L12 ScPt3 in Pm-3m by r2SCAN, for the best-conducting or the mean polarisation (remark: above a zero of ε1 at 1.01 eV that is too damped to count) -> energy of the lowest plasmon for the best-conducting or the mean polarisation 11.64 eV